Computed values

[DFT-HSE06] Cu2Pt (Cmcm): calculated VBM–CBM gap = 0.0 eV
[HSE12s] Mo1 Sn1 W1 (I4/mmm), +1% biaxial strain parallel to (001): calculated VBM–CBM gap = 0.0 eV
[DFT-HSE06] Fe1 Rb1 Te2 (C2/c): calculated VBM–CBM gap = 1.5 eV
[GW (G0W0@HSE06)] stannite Cu2CdSnS4 (I-42m): calculated VBM–CBM gap = 0.8 eV [measured: band gap = 1.41 eV]
[DFT-PBEsol] Ag2 Au3 (C2/m), -1.2% biaxial strain parallel to (001): calculated VBM–CBM gap = 0.0 eV
[DFT-PBEsol] Ag1 Al3 Ti2 (Cmmm), -0.75% biaxial strain parallel to (010): calculated VBM–CBM gap = 0.0 eV
[DFT-r2SCAN] gamma-copper(I) bromide (F-43m): calculated VBM–CBM gap = 0.9 eV [measured: band gap = 3.08 eV (direct)]
[DFT-r2SCAN] Hf2 In1 N1 (P63/mmc), +2% biaxial strain parallel to (11-20): calculated VBM–CBM gap = 0.0 eV